Relaxed structures from a DFT study of Er on Al's site in InAl3P4 (P-43m)

They can include metastable forms and reference structures, such as a clean host or a free molecule. Learned potentials proposed many of the starting structures, and made any amorphous part.

A periodic cell (Al17ErIn6P24), relaxed in r2SCAN with forces of up to 0.10 eV/Å left:
48
Lattice="-5.5794 -5.5794 5.5794 -5.5794 5.5794 5.5794 -5.5794 0 -11.1589" pbc="T T T"
P -9.737 -1.501 -6.998
P -7.197 1.315 -6.923
Al -8.316 -2.807 -5.603
In -5.567 -0.034 -5.561
Al -8.427 2.772 -5.551
P -9.556 -4.256 -4.229
P -7.027 -1.471 -4.104
P -9.726 1.445 -4.091
Er -11.166 -2.764 -2.781
Al -5.577 -2.791 -2.768
Al -2.791 -0.016 -2.791
Al -8.297 0.055 -2.783
Al -11.16 2.795 -2.789
P -7.028 -4.137 -1.453
P -12.597 1.449 -1.487
P -6.984 1.502 -1.456
P -9.693 4.12 -1.466
P -4.127 -1.454 -1.447
P -9.518 -1.327 -1.33
Al -8.301 -2.79 0.045
In -11.154 0.035 0.018
In -5.59 -0.005 0.001
Al -8.363 2.795 -0.008
P -9.678 -4.138 1.441
P -12.584 -1.498 1.419
P -7.033 4.126 1.446
P -1.468 -1.46 1.466
P -7.018 -1.439 1.5
P -4.132 1.443 1.454
P -9.7 1.487 1.467
Al -11.127 -2.792 2.752
Al -5.614 -2.793 2.827
Al -13.884 -0.056 2.781
Al -2.859 -0.061 2.797
Al -8.369 0.024 2.79
Al -5.583 2.79 2.768
P -7.064 -4.138 4.135
P -9.722 -1.439 4.078
P -7.04 1.488 4.112
P -4.132 4.108 4.105
Al -8.439 -2.79 5.533
In -11.149 -0.005 5.578
In -5.587 0.032 5.558
Al -8.377 2.795 5.587
In -5.598 5.545 5.558
P -7.22 -1.328 6.906
P -9.754 1.501 7.037
Al -8.441 0.053 8.362

A periodic cell (Al17ErIn6P24, charge +2), relaxed in r2SCAN with forces of up to 0.25 eV/Å left:
48
Lattice="-5.5794 -5.5794 5.5794 -5.5794 5.5794 5.5794 -5.5794 0 -11.1589" pbc="T T T"
P -7.062 -1.48 -9.628
P -7.35 1.175 -6.772
In -5.463 -0.012 -5.636
Al -8.371 -2.718 -5.448
Al -8.537 2.7 -5.44
P -6.866 -1.462 -4.163
P -9.816 1.372 -4.012
P -9.661 -3.513 -3.477
Al -8.198 0.025 -2.908
Al -2.787 -0.014 -2.848
Al -11.199 2.767 -2.706
Er -11.85 -2.342 -2.291
P -9.313 -1.715 -1.706
P -15.245 -1.471 -1.459
P -4.067 -1.472 -1.499
P -6.97 1.46 -1.512
P -9.643 4.12 -1.524
P -12.675 1.416 -1.397
In -5.547 -0.028 -0.066
Al -8.293 2.799 -0.071
Al -8.167 -2.895 0.024
In -11.083 -0.018 -0.022
P -9.662 -4.101 1.397
P -12.658 -1.446 1.377
P -6.994 -1.426 1.435
P -9.61 1.425 1.368
P -4.144 1.421 1.443
P -7.007 4.128 1.418
Al -11.16 -2.772 2.701
Al -5.597 2.775 2.75
Al -5.629 -2.789 2.786
Al -2.92 -0.083 2.815
Al -8.323 -0.004 2.766
Al -13.909 0.112 2.85
Al -11.069 2.746 2.761
P -9.701 -1.483 4.009
P -7.076 -4.115 4.108
P -12.435 1.396 4.137
P -7.023 1.474 4.101
P -4.181 -1.56 4.167
In -5.798 5.394 5.424
Al -8.484 -2.814 5.515
In -5.591 -0.006 5.534
In -11.049 -0.087 5.568
Al -8.36 2.779 5.563
P -7.336 -1.257 6.798
P -9.779 1.53 7
Al -8.491 0.123 8.309

A periodic cell (Al17ErIn6P24, charge +4), relaxed in r2SCAN with forces of up to 0.22 eV/Å left:
48
Lattice="-5.5794 -5.5794 5.5794 -5.5794 5.5794 5.5794 -5.5794 0 -11.1589" pbc="T T T"
P -7.412 1.056 -6.673
Al -8.515 -2.493 -5.471
In -5.491 -0.046 -5.547
Al -8.633 2.535 -5.288
P -12.396 -1.452 -4.249
P -6.942 -1.486 -4.078
P -12.594 4.086 -4.087
P -9.911 1.308 -3.889
P -10.458 -2.593 -3.535
Al -2.727 -0.075 -2.848
Al -8.195 0.066 -2.819
Al -11.276 2.756 -2.649
P -9.585 -1.484 -1.672
Er -12.271 -2.153 -1.61
P -15.132 -1.545 -1.458
P -4.067 -1.487 -1.511
P -6.92 1.501 -1.488
P -9.696 4.053 -1.45
P -12.79 1.49 -1.278
Al -8.309 -2.906 -0.116
In -5.501 -0.018 -0.074
In -11.054 0.181 0.006
Al -8.255 2.776 -0.013
P -12.483 -1.615 1.3
P -6.993 -1.509 1.299
P -9.59 -4.175 1.392
P -9.555 1.432 1.447
P -4.055 1.434 1.399
P -6.933 4.13 1.4
Al -5.591 -2.867 2.661
Al -8.24 -0.078 2.722
Al -2.861 -0.071 2.745
Al -5.508 2.763 2.688
Al -10.978 -2.862 2.755
Al -11.065 2.73 2.756
Al -13.604 -0.421 2.975
P -4.223 -1.511 4.012
P -12.56 1.364 3.992
P -6.996 1.499 4.011
P -6.973 -4.17 4.065
P -9.559 -1.493 4.076
In -5.516 0.112 5.395
In -5.716 5.337 5.384
Al -8.283 -2.868 5.543
In -11.062 -0.072 5.486
Al -8.311 2.783 5.504
P -9.655 1.434 6.923
Al -8.373 0.115 8.332

A periodic cell (Al17ErIn6P24, charge -2), relaxed in r2SCAN with forces of up to 0.13 eV/Å left:
48
Lattice="-5.5794 -5.5794 5.5794 -5.5794 5.5794 5.5794 -5.5794 0 -11.1589" pbc="T T T"
P -9.735 -1.518 -6.998
P -7.233 1.297 -6.898
Al -8.303 -2.805 -5.594
In -5.549 -0.037 -5.573
Al -8.447 2.779 -5.56
In -11.153 -5.538 -5.539
P -9.517 -4.206 -4.169
P -7.013 -1.466 -4.107
P -9.729 1.448 -4.081
Er -11.25 -2.77 -2.784
Al -8.286 0.043 -2.787
Al -2.794 -0.016 -2.8
Al -11.175 2.789 -2.795
P -4.116 -1.459 -1.451
P -12.59 1.445 -1.479
P -6.988 1.508 -1.455
P -9.687 4.119 -1.489
P -7.012 -4.134 -1.444
P -9.49 -1.385 -1.386
In -11.141 -0.047 -0.04
In -5.594 -0.011 -0.009
Al -8.369 2.807 -0.013
Al -8.28 -2.779 0.05
P -9.674 -4.124 1.442
P -12.588 -1.518 1.408
P -9.722 1.467 1.431
P -7.038 4.121 1.45
P -7.015 -1.423 1.514
P -1.465 -1.447 1.461
P -4.138 1.442 1.452
Al -11.13 -2.782 2.76
Al -5.62 -2.799 2.828
Al -13.85 -0.064 2.786
Al -2.863 -0.058 2.792
Al -8.384 0.039 2.779
Al -11.148 2.789 2.805
Al -5.582 2.784 2.78
P -7.067 -4.144 4.135
P -9.721 -1.438 4.074
P -7.041 1.474 4.115
P -4.154 4.138 4.122
Al -8.436 -2.807 5.534
In -11.138 -0.012 5.586
In -5.575 0.024 5.572
Al -8.363 2.784 5.594
P -7.263 -1.299 6.891
P -9.76 1.516 7.037
Al -8.445 0.077 8.374

A periodic cell (Al17ErIn6P24, charge -1, atomic moments summing to 0.2 μB), relaxed in r2SCAN:
48
Lattice="-5.5794 -5.5794 5.5794 -5.5794 5.5794 5.5794 -5.5794 0 -11.1589" pbc="T T T"
P -9.736 -1.512 -6.996
P -7.215 1.314 -6.925
Al -8.309 -2.806 -5.597
In -5.565 -0.027 -5.575
Al -8.433 2.775 -5.56
P -9.535 -4.242 -4.21
P -7.022 -1.464 -4.106
P -9.726 1.45 -4.09
Er -11.183 -2.766 -2.781
Al -5.579 -2.791 -2.77
Al -2.792 -0.016 -2.792
Al -8.294 0.057 -2.786
Al -11.164 2.792 -2.791
P -12.595 1.448 -1.486
P -6.985 1.508 -1.455
P -9.691 4.122 -1.475
P -7.028 -4.135 -1.45
P -4.123 -1.458 -1.449
P -9.501 -1.34 -1.348
Al -8.298 -2.787 0.047
In -11.149 0.005 -0.005
In -5.592 -0.008 -0.003
In -0.008 -0.007 0.004
Al -8.367 2.798 -0.011
P -9.678 -4.136 1.442
P -12.584 -1.51 1.412
P -7.036 4.123 1.448
P -1.468 -1.455 1.467
P -7.018 -1.433 1.506
P -4.134 1.443 1.451
P -9.709 1.479 1.456
Al -11.127 -2.789 2.756
Al -5.616 -2.794 2.826
Al -13.87 -0.062 2.781
Al -2.866 -0.063 2.796
Al -8.372 0.032 2.789
Al -5.582 2.787 2.772
P -7.066 -4.14 4.136
P -9.723 -1.434 4.075
P -7.034 1.479 4.119
P -4.141 4.121 4.109
Al -8.44 -2.793 5.532
In -11.148 -0.005 5.581
In -5.583 0.016 5.575
Al -8.371 2.792 5.591
P -7.239 -1.328 6.91
P -9.756 1.509 7.037
Al -8.442 0.06 8.364

A periodic cell (Al17ErIn6P24, charge +1, atomic moments summing to 0.6 μB), relaxed in r2SCAN:
48
Lattice="-5.5794 -5.5794 5.5794 -5.5794 5.5794 5.5794 -5.5794 0 -11.1589" pbc="T T T"
P -9.711 -1.507 -7.011
P -7.13 1.353 -6.969
Al -8.291 -2.81 -5.604
In -5.545 -0.025 -5.587
In -11.107 0.052 -5.628
Al -8.385 2.765 -5.567
P -9.523 -4.284 -4.243
P -7.004 -1.467 -4.124
P -9.694 1.446 -4.1
P -12.612 4.111 -4.108
Er -11.184 -2.704 -2.945
Al -8.294 0.022 -2.785
Al -2.785 -0.022 -2.789
Al -11.139 2.789 -2.793
Al -5.549 2.756 -2.831
P -7.024 -4.141 -1.459
P -4.119 -1.463 -1.453
P -12.575 1.435 -1.488
P -6.988 1.475 -1.456
P -9.675 4.107 -1.469
P -9.543 -1.375 -1.365
Al -8.312 -2.806 0.033
In -11.136 -0.001 0.006
In -5.588 -0.026 -0.003
Al -8.354 2.781 -0.013
P -9.669 -4.151 1.442
P -12.568 -1.506 1.422
P -7.024 -1.446 1.486
P -4.131 1.427 1.458
P -9.695 1.47 1.451
P -7.033 4.112 1.456
Al -5.621 -2.784 2.823
Al -13.868 -0.073 2.786
Al -2.824 -0.05 2.803
Al -8.37 0.01 2.776
Al -11.143 2.777 2.799
Al -5.573 2.785 2.765
P -7.05 -4.145 4.141
P -9.738 -1.434 4.068
P -7.058 1.486 4.112
P -4.123 4.1 4.111
Al -8.467 -2.826 5.511
In -11.156 -0.013 5.577
Al -8.378 2.8 5.603
In -5.59 5.537 5.568
P -7.322 -1.207 6.79
P -9.772 1.505 7.029
Al -8.469 0.086 8.392

A periodic cell (Al17ErIn6P24, charge +3, atomic moments summing to 0.6 μB), relaxed in r2SCAN with forces of up to 0.26 eV/Å left:
48
Lattice="-5.5794 -5.5794 5.5794 -5.5794 5.5794 5.5794 -5.5794 0 -11.1589" pbc="T T T"
P -7.341 1.115 -6.658
In -5.422 -0.06 -5.55
Al -8.387 -2.712 -5.435
Al -8.519 2.73 -5.387
P -6.894 -1.485 -4.118
P -12.598 4.102 -4.064
P -9.805 1.377 -3.99
P -9.721 -3.527 -3.497
Al -8.239 -0.019 -2.863
Al -2.756 -0.016 -2.842
Al -11.191 2.779 -2.686
Er -12.036 -2.44 -2.423
P -9.464 -1.793 -1.77
P -15.193 -1.485 -1.468
P -4.049 -1.473 -1.508
P -6.978 1.428 -1.496
P -9.64 4.109 -1.492
P -12.68 1.444 -1.381
In -5.516 -0.033 -0.064
Al -8.284 2.777 -0.056
Al -8.22 -2.882 -0.008
In -11.146 -0.036 -0.014
P -9.649 -4.095 1.431
P -12.664 -1.438 1.434
P -7.004 -1.428 1.399
P -9.624 1.401 1.355
P -4.09 1.432 1.448
P -6.989 4.124 1.417
Al -11.165 -2.796 2.732
Al -8.318 -0.01 2.744
Al -5.565 2.785 2.734
Al -5.625 -2.767 2.751
Al -2.863 -0.079 2.797
Al -11.063 2.727 2.768
Al -13.939 0.115 2.873
P -9.692 -1.472 4.017
P -7.028 -4.106 4.104
P -4.151 -1.541 4.144
P -12.463 1.411 4.135
P -7.014 1.489 4.066
In -5.739 5.416 5.431
Al -8.456 -2.825 5.492
In -5.523 0.052 5.487
Al -8.332 2.792 5.55
In -11.067 -0.069 5.553
P -7.37 -1.112 6.698
P -9.762 1.543 6.98
Al -8.496 0.18 8.348

A periodic cell (Al35ErIn12P48), relaxed in r2SCAN:
96
Lattice="5.5794 11.1589 5.5794 5.5794 5.5794 -11.1589 -5.5794 11.1589 -5.5794" pbc="T T T"
Al 0 13.949 -13.951
P 4.099 12.623 -12.631
P 1.454 15.293 -12.62
Al 2.786 13.954 -11.166
In -0.008 16.719 -11.134
Al 2.846 19.535 -11.12
P 3.963 9.826 -9.83
P 1.433 12.649 -9.721
P -1.47 15.271 -9.694
P 4.13 15.279 -9.714
P 1.464 18.197 -9.708
P 4.155 20.869 -9.682
Er 5.584 8.35 -8.361
Al 2.733 11.197 -8.382
Al 5.581 13.943 -8.376
Al 0.002 13.961 -8.387
Al 2.795 16.731 -8.378
Al 5.582 19.521 -8.374
Al 2.791 22.31 -8.366
P -1.422 12.613 -7.081
P 4.123 18.191 -7.05
P 7.007 20.862 -7.062
P 1.45 9.701 -7.038
P 4.115 12.613 -7.049
P 1.457 15.282 -7.048
P 7.032 15.275 -7.037
P 9.692 18.193 -7.042
P 1.452 20.857 -7.039
P 4.115 23.782 -7.042
P 3.931 6.897 -6.912
P 7.209 9.84 -6.909
In -0.009 5.585 -5.575
In -0.003 11.164 -5.587
In 5.579 11.19 -5.557
Al -2.729 13.941 -5.631
Al 2.785 13.944 -5.588
Al 8.373 13.951 -5.58
In 0.012 16.742 -5.59
In 5.57 16.732 -5.586
Al 2.797 19.523 -5.592
Al 8.317 19.529 -5.622
In 5.578 22.324 -5.59
Al 2.723 8.356 -5.532
P -3.943 12.481 -4.259
P 1.424 7.019 -4.079
P -1.417 9.668 -4.139
P 4.122 9.695 -4.137
P 1.463 12.607 -4.126
P 7.043 12.63 -4.104
P -1.442 15.285 -4.135
P 4.119 15.27 -4.133
P 9.703 15.289 -4.124
P 1.472 18.19 -4.135
P 7.029 18.185 -4.13
P 4.132 20.856 -4.14
Al 2.785 5.569 -2.785
Al -0.007 8.356 -2.775
Al 5.579 8.366 -2.797
Al -2.728 11.105 -2.801
Al 2.783 11.137 -2.793
Al 0.008 13.944 -2.797
Al 5.555 13.93 -2.786
Al 2.789 16.724 -2.797
Al 8.296 16.674 -2.786
Al -2.722 16.783 -2.788
Al 0.035 19.537 -2.807
Al 5.578 19.522 -2.795
Al 2.805 22.314 -2.805
P 1.453 4.115 -1.45
P 4.122 7.033 -1.464
P 1.453 9.69 -1.453
P -1.45 12.614 -1.462
P 4.1 12.602 -1.466
P 1.453 15.279 -1.455
P -1.416 18.241 -1.461
P 4.118 18.188 -1.47
P 1.481 20.856 -1.477
P 6.982 15.241 -1.441
In -0.001 5.609 -0.028
Al 2.799 8.368 -0.001
In 0.009 11.16 -0.004
In 5.577 11.164 -0.012
Al 2.786 13.942 0
Al 8.359 13.941 0.002
In 0.002 16.745 -0.005
Al 2.797 19.519 -0.006
In 0.003 22.294 -0.035
P 1.469 7.032 1.455
P 4.139 9.7 1.45
P 1.462 12.608 1.46
P 7.032 12.606 1.457
P 4.123 15.274 1.453
P 1.46 18.199 1.455
Al 2.793 11.143 2.784
Al 5.578 13.942 2.789
Al 2.782 16.727 2.78

A periodic cell (Al17ErIn6P24, charge +1, net moment 1 μB), relaxed in HSE06:
48
Lattice="-5.5794 -5.5794 5.5794 -5.5794 5.5794 5.5794 -5.5794 0 -11.1589" pbc="T T T"
P -9.706 -1.518 -7.017
P -7.136 1.352 -6.969
Al -8.288 -2.818 -5.604
In -5.554 -0.03 -5.579
In -11.084 0.055 -5.636
Al -8.386 2.76 -5.562
P -9.533 -4.272 -4.235
P -7.007 -1.477 -4.117
P -9.693 1.445 -4.09
P -12.607 4.117 -4.113
Er -11.205 -2.673 -2.941
Al -8.284 0.025 -2.781
Al -2.786 -0.024 -2.79
Al -11.14 2.794 -2.793
P -7.029 -4.144 -1.456
P -4.116 -1.468 -1.454
P -12.565 1.433 -1.488
P -6.982 1.481 -1.453
P -9.681 4.114 -1.467
P -9.534 -1.368 -1.357
Al -8.307 -2.805 0.039
In -11.133 0.003 0.017
In -5.58 -0.024 -0.008
Al -8.357 2.784 -0.017
P -9.669 -4.153 1.439
P -12.567 -1.509 1.425
P -7.014 -1.444 1.486
P -4.125 1.425 1.46
P -9.693 1.476 1.456
P -7.035 4.101 1.462
Al -11.124 -2.823 2.749
Al -5.619 -2.79 2.82
Al -13.871 -0.071 2.783
Al -2.822 -0.054 2.802
Al -8.375 0.004 2.77
Al -11.147 2.774 2.806
Al -5.568 2.776 2.768
P -7.045 -4.152 4.136
P -9.741 -1.431 4.072
P -7.07 1.479 4.114
P -4.116 4.09 4.106
Al -8.473 -2.84 5.495
In -11.167 -0.016 5.578
Al -8.378 2.803 5.608
In -5.578 5.534 5.56
P -7.353 -1.176 6.75
P -9.771 1.498 7.024
Al -8.473 0.094 8.4

A periodic cell (Al17ErIn6P24, charge -1, net moment 1 μB), relaxed in HSE06 with forces of up to 0.12 eV/Å left:
48
Lattice="-5.5794 -5.5794 5.5794 -5.5794 5.5794 5.5794 -5.5794 0 -11.1589" pbc="T T T"
P -9.738 -1.508 -6.998
P -7.222 1.295 -6.897
Al -8.307 -2.804 -5.601
In -5.561 -0.037 -5.566
Al -8.437 2.776 -5.554
P -9.527 -4.263 -4.236
P -7.019 -1.468 -4.104
P -9.73 1.445 -4.091
Er -11.187 -2.774 -2.785
Al -5.574 -2.79 -2.769
Al -2.791 -0.008 -2.792
Al -8.297 0.052 -2.785
Al -11.165 2.791 -2.792
P -12.591 1.445 -1.482
P -6.987 1.501 -1.456
P -9.69 4.12 -1.473
P -7.022 -4.137 -1.449
P -4.122 -1.452 -1.449
P -9.497 -1.327 -1.325
In -11.146 0.011 0.007
In -5.589 -0.006 -0.005
Al -8.362 2.8 -0.01
Al -8.292 -2.788 0.05
P -9.682 -4.133 1.441
P -12.585 -1.506 1.415
P -7.036 4.13 1.449
P -1.47 -1.453 1.467
P -7.011 -1.43 1.502
P -4.139 1.442 1.451
P -9.703 1.482 1.458
Al -11.131 -2.788 2.758
Al -5.613 -2.794 2.823
Al -13.872 -0.061 2.781
Al -2.865 -0.059 2.799
Al -8.372 0.029 2.787
Al -5.586 2.788 2.771
P -7.061 -4.138 4.139
P -9.726 -1.434 4.077
P -7.041 1.481 4.115
P -4.14 4.117 4.105
Al -8.444 -2.795 5.532
In -11.15 -0.007 5.579
In -5.585 0.025 5.562
Al -8.373 2.793 5.591
In -5.589 5.561 5.574
P -7.247 -1.306 6.886
P -9.758 1.502 7.033
Al -8.441 0.063 8.363

A periodic cell (Al17ErIn6P24, charge +2), relaxed in HSE06:
48
Lattice="-5.5794 -5.5794 5.5794 -5.5794 5.5794 5.5794 -5.5794 0 -11.1589" pbc="T T T"
P -7.062 -1.485 -9.625
P -7.353 1.169 -6.766
In -5.449 0.003 -5.642
Al -8.356 -2.7 -5.435
Al -8.542 2.699 -5.443
P -6.838 -1.449 -4.171
P -9.812 1.368 -4.008
P -9.61 -3.478 -3.449
Al -8.189 0.015 -2.909
Al -2.796 -0.008 -2.85
Al -11.188 2.769 -2.708
Er -11.83 -2.373 -2.34
P -9.285 -1.774 -1.766
P -15.249 -1.477 -1.463
P -4.069 -1.472 -1.492
P -6.97 1.455 -1.507
P -9.64 4.131 -1.532
P -12.681 1.431 -1.398
In -5.546 -0.028 -0.062
Al -8.302 2.801 -0.079
Al -8.159 -2.894 0.018
In -11.146 0.02 0.019
P -9.659 -4.092 1.396
P -12.671 -1.446 1.385
P -6.995 -1.423 1.436
P -9.61 1.422 1.367
P -4.148 1.421 1.445
P -7.017 4.123 1.419
Al -11.165 -2.777 2.701
Al -5.6 2.774 2.746
Al -5.63 -2.782 2.792
Al -2.928 -0.087 2.819
Al -8.33 -0.012 2.771
Al -11.065 2.746 2.766
Al -13.897 0.124 2.859
P -9.712 -1.489 4.011
P -7.079 -4.114 4.108
P -7.027 1.473 4.099
P -4.18 -1.561 4.179
P -12.415 1.385 4.152
In -5.833 5.351 5.385
Al -8.488 -2.816 5.514
In -5.588 0.006 5.53
In -11.044 -0.098 5.588
Al -8.364 2.773 5.57
P -7.351 -1.232 6.781
P -9.786 1.533 7.009
Al -8.499 0.126 8.317

A periodic cell (Al17ErIn6P24, charge +3, net moment 1 μB), relaxed in HSE06 with forces of up to 0.11 eV/Å left:
48
Lattice="-5.5794 -5.5794 5.5794 -5.5794 5.5794 5.5794 -5.5794 0 -11.1589" pbc="T T T"
P -9.723 -1.55 -7.006
P -7.353 1.102 -6.643
In -5.404 -0.051 -5.552
Al -8.376 -2.705 -5.419
Al -8.519 2.735 -5.381
P -6.872 -1.477 -4.12
P -12.597 4.096 -4.064
P -9.802 1.377 -3.984
P -9.704 -3.524 -3.495
Al -8.24 -0.032 -2.863
Al -2.768 -0.011 -2.842
Al -11.183 2.781 -2.685
Er -12.036 -2.492 -2.491
P -9.469 -1.816 -1.799
P -15.192 -1.487 -1.465
P -4.052 -1.471 -1.496
P -6.985 1.424 -1.496
P -9.631 4.116 -1.504
P -12.677 1.459 -1.372
In -5.519 -0.025 -0.058
Al -8.292 2.778 -0.061
Al -8.225 -2.874 -0.019
In -11.178 -0.016 0.005
P -9.645 -4.08 1.434
P -12.666 -1.432 1.441
P -7.006 -1.427 1.401
P -9.626 1.398 1.353
P -7.001 4.118 1.425
P -4.086 1.435 1.455
Al -11.169 -2.797 2.733
Al -8.323 -0.011 2.747
Al -5.56 2.791 2.733
Al -5.623 -2.762 2.755
Al -2.869 -0.09 2.799
Al -11.056 2.725 2.774
Al -13.929 0.125 2.873
P -9.696 -1.472 4.021
P -7.024 -4.111 4.102
P -12.452 1.407 4.147
P -7.013 1.492 4.062
In -5.755 5.384 5.406
Al -8.461 -2.834 5.482
In -5.507 0.071 5.474
In -11.068 -0.076 5.575
Al -8.336 2.787 5.553
P -7.392 -1.073 6.664
P -9.759 1.541 6.99
Al -8.497 0.186 8.369

A periodic cell (Al17ErIn6P24, charge +1, net moment 1 μB), relaxed in DD-RSH-CAM with forces of up to 0.16 eV/Å left:
48
Lattice="-5.5794 -5.5794 5.5794 -5.5794 5.5794 5.5794 -5.5794 0 -11.1589" pbc="T T T"
P -9.705 -1.524 -7.017
P -7.144 1.349 -6.967
Al -8.284 -2.819 -5.606
In -5.554 -0.031 -5.578
In -11.084 0.057 -5.639
Al -8.39 2.759 -5.559
P -9.521 -4.278 -4.238
P -7.009 -1.479 -4.114
P -9.692 1.446 -4.085
P -12.61 4.115 -4.11
Er -11.207 -2.667 -2.947
Al -8.281 0.027 -2.78
Al -2.786 -0.024 -2.789
Al -11.141 2.795 -2.794
P -7.032 -4.143 -1.457
P -4.113 -1.471 -1.457
P -12.566 1.434 -1.491
P -6.982 1.485 -1.454
P -9.679 4.112 -1.47
P -9.523 -1.366 -1.352
Al -8.303 -2.806 0.043
In -11.133 0.004 0.018
In -5.58 -0.025 -0.008
Al -8.357 2.784 -0.017
P -9.666 -4.152 1.441
P -12.568 -1.514 1.425
P -7.015 -1.445 1.491
P -4.123 1.427 1.462
P -9.69 1.48 1.458
P -7.037 4.098 1.465
Al -11.124 -2.824 2.748
Al -5.621 -2.79 2.821
Al -13.866 -0.076 2.784
Al -2.826 -0.058 2.803
Al -8.375 0.005 2.77
Al -11.148 2.773 2.807
Al -5.567 2.776 2.767
P -7.048 -4.151 4.136
P -9.74 -1.432 4.067
P -7.074 1.483 4.11
P -4.113 4.087 4.104
Al -8.477 -2.839 5.492
In -11.167 -0.017 5.579
Al -8.379 2.804 5.608
In -5.578 5.532 5.559
P -7.366 -1.169 6.742
P -9.772 1.503 7.025
Al -8.477 0.097 8.399

A periodic cell (Al17ErIn6P24), relaxed in DD-RSH-CAM with forces of up to 0.19 eV/Å left:
48
Lattice="-5.5794 -5.5794 5.5794 -5.5794 5.5794 5.5794 -5.5794 0 -11.1589" pbc="T T T"
P -7.217 1.292 -6.895
Al -8.308 -2.807 -5.61
In -5.564 -0.044 -5.554
Al -8.437 2.771 -5.546
P -9.53 -4.28 -4.255
P -7.03 -1.473 -4.098
P -9.731 1.444 -4.087
Er -11.165 -2.767 -2.783
Al -5.577 -2.791 -2.766
Al -2.792 -0.011 -2.791
Al -8.295 0.06 -2.78
Al -11.163 2.795 -2.789
P -7.029 -4.135 -1.452
P -4.122 -1.455 -1.452
P -12.593 1.444 -1.487
P -6.985 1.505 -1.456
P -9.689 4.119 -1.471
P -9.495 -1.307 -1.304
In -11.148 0.036 0.03
In -5.586 -0.006 -0.004
Al -8.361 2.799 -0.007
Al -8.293 -2.789 0.055
P -9.679 -4.136 1.442
P -12.585 -1.504 1.418
P -1.471 -1.456 1.468
P -7.012 -1.435 1.503
P -4.134 1.442 1.453
P -9.694 1.492 1.472
P -7.036 4.128 1.45
Al -11.128 -2.791 2.753
Al -5.614 -2.794 2.825
Al -13.876 -0.06 2.779
Al -2.867 -0.063 2.801
Al -8.37 0.023 2.789
Al -5.586 2.789 2.766
P -7.065 -4.136 4.137
P -9.725 -1.438 4.076
P -7.047 1.492 4.108
P -4.131 4.105 4.098
P -4.158 -1.508 4.159
Al -8.447 -2.789 5.527
In -5.589 0.037 5.546
In -11.153 -0.006 5.577
Al -8.378 2.798 5.588
In -5.594 5.54 5.551
P -7.242 -1.304 6.881
P -9.756 1.502 7.034
Al -8.445 0.06 8.359

A periodic cell (Al17ErIn6P24, charge -1, net moment 1 μB), relaxed in DD-RSH-CAM with forces of up to 0.18 eV/Å left:
48
Lattice="-5.5794 -5.5794 5.5794 -5.5794 5.5794 5.5794 -5.5794 0 -11.1589" pbc="T T T"
P -9.737 -1.513 -6.998
P -7.233 1.291 -6.893
Al -8.303 -2.804 -5.603
In -5.561 -0.038 -5.565
Al -8.442 2.776 -5.551
P -9.515 -4.267 -4.239
P -7.021 -1.469 -4.101
P -9.73 1.445 -4.086
Er -11.187 -2.772 -2.785
Al -5.574 -2.79 -2.768
Al -2.792 -0.009 -2.792
Al -8.293 0.055 -2.784
Al -11.166 2.792 -2.792
P -7.023 -4.135 -1.45
P -4.119 -1.455 -1.452
P -12.592 1.446 -1.486
P -6.987 1.506 -1.456
P -9.688 4.118 -1.476
P -9.485 -1.324 -1.321
In -11.146 0.012 0.008
In -5.589 -0.006 -0.006
Al -8.362 2.801 -0.009
Al -8.287 -2.788 0.054
P -9.679 -4.132 1.443
P -12.585 -1.51 1.414
P -1.472 -1.454 1.469
P -7.012 -1.43 1.507
P -4.138 1.443 1.453
P -9.701 1.486 1.46
P -7.038 4.128 1.452
Al -11.13 -2.788 2.757
Al -5.615 -2.795 2.824
Al -13.867 -0.065 2.782
Al -2.869 -0.062 2.799
Al -8.373 0.03 2.787
Al -5.587 2.787 2.771
P -7.064 -4.137 4.137
P -9.725 -1.435 4.073
P -7.043 1.484 4.113
P -4.139 4.115 4.103
Al -8.448 -2.796 5.528
In -11.15 -0.008 5.579
In -5.586 0.027 5.561
Al -8.373 2.793 5.59
In -5.588 5.561 5.574
P -7.259 -1.302 6.881
P -9.758 1.506 7.034
Al -8.445 0.066 8.363

A periodic cell (Al17ErIn6P24, charge +4), relaxed in DD-RSH-CAM:
48
Lattice="-5.5794 -5.5794 5.5794 -5.5794 5.5794 5.5794 -5.5794 0 -11.1589" pbc="T T T"
P -7.434 1.033 -6.65
Al -8.505 -2.472 -5.48
In -5.482 -0.053 -5.539
Al -8.646 2.539 -5.274
P -12.375 -1.437 -4.252
P -6.936 -1.492 -4.067
P -12.592 4.082 -4.087
P -9.922 1.301 -3.883
P -10.449 -2.599 -3.542
Al -2.737 -0.071 -2.849
Al -8.194 0.073 -2.823
Al -11.282 2.748 -2.647
P -9.592 -1.47 -1.694
Er -12.272 -2.155 -1.616
P -15.123 -1.548 -1.464
P -4.07 -1.489 -1.506
P -6.919 1.507 -1.493
P -9.697 4.042 -1.455
P -12.794 1.493 -1.267
Al -8.319 -2.894 -0.128
In -5.506 -0.017 -0.07
In -11.051 0.184 0.012
Al -8.255 2.773 -0.015
P -12.478 -1.616 1.292
P -7 -1.514 1.299
P -9.587 -4.159 1.393
P -4.051 1.438 1.396
P -6.943 4.125 1.407
P -9.542 1.435 1.458
Al -5.599 -2.875 2.655
Al -8.238 -0.083 2.731
Al -2.863 -0.073 2.739
Al -5.503 2.766 2.685
Al -10.977 -2.851 2.758
Al -11.061 2.72 2.764
Al -13.603 -0.428 2.974
P -4.221 -1.522 3.993
P -12.57 1.365 3.994
P -7 1.508 4.004
P -6.978 -4.173 4.063
P -9.553 -1.497 4.09
In -5.504 0.116 5.379
In -5.709 5.332 5.378
In -11.072 -0.077 5.489
Al -8.313 2.78 5.506
Al -8.267 -2.866 5.551
P -9.658 1.432 6.92
Al -8.367 0.125 8.333
